DFT results

α-cristobalite SiO2(101) with a single-silanol density of 4.9 nm⁻², band of the symmetric Hf-O stretch of O bonded to two Hf (mixed with the symmetric Hf-O stretch of OH bonded to two Hf; one mode per cell) at the reacting site after the step Hf-O-H* + HfCl4 → Hf-O-HfCl3* + HCl (earlier: HfCl4 binds at O-H and loses Cl as HCl, then H2O replaces the grafted group's Cl with OH, releasing HCl (three times)), simulation cell of 1.6 nm² by GGA-PBEsol (remark: not checked against measurements; the product may have lower forms; less sure, as it couples to atoms that were held) => infrared intensity (per cell, field normal to the surface) 10 km/mol